Computed values

formula & system & functional & remark & nearest-neighbor Ta-Al distance (shortest) [Å] & nearest-neighbor Ta-Cu distance (shortest) [Å] & expansion normal to the boundary relative to the clean boundary [Å] \\
\hline
Ta_Al substitution at the (101)[010] STGB in θ-CuAl$_{2}$ & number of solute atoms per unit GB area = 1.08 nm⁻² & r²SCAN & a lower structure of the clean boundary exists & 2.72 & 2.78 & 0.02 \\